Within r²SCAN + transition-state theory with r²SCAN vibrations, Pd2Si (space group P-62m) (0.2 at.% excess Si) (remark: this method missed its lab check on diffusion in compounds; the vibrations may not be converged with the k-points; a lower path may exist; the crystal distorts easily, so it may depend on the cell; may be far off, as the crystal is nearly unstable) is found to have a base-10 logarithm of the in-plane (basal) formula-unit diffusion coefficient for net, non-tracer transport, in cm²/s, at 100 °C of -31.9, a base-10 logarithm of the in-plane (basal) formula-unit diffusion coefficient for net, non-tracer transport, in cm²/s, at 300 °C of -21.2, a base-10 logarithm of the in-plane (basal) formula-unit diffusion coefficient for net, non-tracer transport, in cm²/s, at 400 °C of -18.2 and a D$_{0}$ for net transport of whole formula units (not tracer), ⟂ c of 0.06 cm²/s.

Within PBEsol + transition-state theory with r²SCAN vibrations, cobalt disilicide (space group Fm$\bar{3}$m, cubic) (off-stoichiometric, +0.2 at.% Co) (remark: the same calculation in r2SCAN missed its lab check on diffusion in compounds; the vibrations may not be converged with the k-points; a lower path may exist) is found to have a log10 D of whole formula units (D in cm²/s, net transport, not tracer) at 100 °C of -54.0, a log10 D of whole formula units (D in cm²/s, net transport, not tracer) at 300 °C of -35.3 and a log10 D of whole formula units (D in cm²/s, net transport, not tracer) at 400 °C of -30.2.